Calculated properties

crystal	symmetry	theory	width of the hyperbolic region [eV]	mean interband ε″ (800–2500 nm)
Mg4Rh	Pbam	r²SCAN	0.00	27